First-principles data

At the DFT-r2SCAN level, Cs2ThU3O12 (space group R-3m) shows a ρ$_{calc}$ of 6.44 g cm⁻³ and an atomisation energy per atom of 6.47 eV atom⁻¹. At the r²SCAN+rVV10 level, Na2Se (space group P4/nmm) shows a ρ$_{calc}$ of 2.88 g cm⁻³, a decomposition energy (negative if stable) of 63 meV atom⁻¹ and an atomisation energy per atom of 2.85 eV atom⁻¹. In experiments on Na2Se (Fm-3m), the density is 2.62 g/cm³ (298 K) and the cohesive energy is 2.72 eV per atom (heats of formation). According to DFT-r2SCAN, hexagonal scandium nickel silicide (ScNiSi) (space group P6$_{3}$mc, #186) has a ρ$_{calc}$ of 4.89 g cm⁻³, a decomposition energy (negative if stable) of 82 meV atom⁻¹, an atomisation energy per atom of 5.28 eV atom⁻¹ and a DOS at E$_{F}$ of 0.69 per eV per atom. At the DFT-PBE level, double perovskite strontium gallium tantalate (space group Fm$\bar{3}$m, #225) shows a ρ$_{calc}$ of 6.84 g cm⁻³, a decomposition energy (negative if stable) of 5 meV atom⁻¹ and an atomisation energy per atom of 6.02 eV atom⁻¹.